Computed values

At the r²SCAN level, O at an interstitial site in low-density amorphous InGaZnO4, ρ = 5.53 g cm⁻³ (charge -2, as an oxide ion, with O bonded to Ga at 1.87 Å, Zn at 1.87 Å, Ga at 1.88 Å) (remark: a learned potential made the glass) shows a harmonic wavenumber of the highest localised defect vibration (host immobilised) of 703 cm⁻¹ and a Bader effective charge of that O of -1.33 e.